First-principles data

A surface Zr atom (bonded to 6 O, and to I of the adsorbate; 1.5 Å below the adsorbate-free surface's top heavy atom) beside intact adsorbed SiH2I2 on hydroxylated (-111) face of monoclinic-phase ZrO2 bearing 4.5 bridging OH groups per square nanometer (coverage 0.75 per nm²) was studied in HSE06 ΔSCF on r2SCAN+rVV10 geometries (remark: its lab check passed, but had no case like this; at best metastable, as a reacted form is lower; a bond of the surface opens; less sure for a transition metal in a compound), where its Zr 3d5/2 relative binding energy (substrate line set to zero) equals 0.06 eV.